Simulation summary

| crystal | system | method | remark | ΔRA relative to the clean boundary [fΩ m²] | Sharvin-corrected specific resistance [fΩ m²] | mean probability of electron backscattering at the interface [%] | G/A (Landauer) [×10¹⁵ S/m²] |
|---|---|---|---|---|---|---|---|
| Si at the (11-21)[1-100] symmetric tilt grain boundary in hcp Ru | substituting for Ru, 1.19 solute atoms per nm² | r²SCAN + Landauer transport | this method missed its lab check on pure metals' clean boundaries; may not be converged | 0.089 | 0.485 | 43.2 | 0.8900 |
| Cl at the Σ3 (111)[1-10] STGB in bcc Mo | substitutional (Mo replaced), solute loading 2.91 atoms per nm² | PBEsol + Landauer transport | the same calculation in r2SCAN missed its lab check on pure metals' clean boundaries; the solute changed the boundary's structure; may not be converged | 0.17 | 0.942 | 54.1 | 0.5742 |